First-principles data

| Compound | Space group | Case | Method | Remark | Result |
|---|---|---|---|---|---|
| titanium platinum phosphide (TiPt₅P) | P4/mmm | point defect Ti_P[0], simulation box of 28 atoms | BEEF-vdW | - | average DOS within approximately ±0.4 eV of the Fermi level 0.585 states/eV per atom |
| YAu3 | Pmmn | Cu substituting for Au (site 1 of 2), 1 in 24 | PET-MAD-S 1.6 (machine-learned potential) | - | substitutional energy 0.75 eV |
| Ag3InSn2 | Cmcm | (010) surface, 12.8 Å film | LDA | doubtful: it includes the strain energy of another functional's geometry | surface energy σ 0.98 J m-2 |
| calcium copper oxide (CaCu₂O₃) | Pmmn | point defect Rh_Cu, 25% Rh-doped | HSEsol+SOC | - | average DOS within approximately ±0.4 eV of the Fermi level 0.249 states/eV per atom |
| Zr₂Pt₂AlBi intermetallic | I4̄2d | - | vdW-DF3-opt2 | doubtful: it includes the strain energy of another functional's geometry | E_form -0.90 eV atom⁻¹ |
| calcium zinc germanide (CaZn₄Ge₃) | P4/mmm | point defect Sn_Ge (8-fold site), 1-in-12 replacement | SCAN+rVV10 | - | average DOS within approximately ±0.4 eV of the Fermi level 0.197 states/eV per atom |
| PtAg3 | Pm-3m | Ni substituting for Ag, 1 in 24 | GGA-PBEsol | - | average DOS within approximately ±0.4 eV of the Fermi level 0.469 states/eV per atom; spin polarisation of the electronic states near the Fermi level -10.54 %; total spin moment per cell 0.512 μ_B; largest on-site spin moment 0.376 μ_B |
| barium scandium silicide (BaScSi) | P4/nmm | (100) face, slab thickness = 11.9 Å | GGA-PBEsol | - | surface energy σ 0.92 J m-2 |